Calculated properties

r2SCAN meta-GGA gives Zr$_{2}$Ni$_{3}$Ga$_{5}$ (010) (Cmc2$_{1}$) (no spin) a surface energy of 1.5 J/m2.